TASK predicts that an As dangling bond (backed by one Al, one Ga and one In) with added OH near the interface of Al2O3 on As-terminated In0.5Ga0.5As(001) (0.8 Å into the In0.5Ga0.5As from interface 2, the lower As-terminated (001) face of In0.5Ga0.5As against Al2O3) (remark: one site in one model; one charge is only metastable; a lower structure may be missing; the passivant also bonds to other atoms; the passivant doesn't stay bonded at the defect; the defect moves or rebonds away from this site; a nearby site is lower; a lower state of another sort isn't counted; the same calculation in HSE06 missed its lab check) has a trap energy ET − EV for the 0/-1 transition, with respect to the In0.5Ga0.5As valence band of -0.15 eV.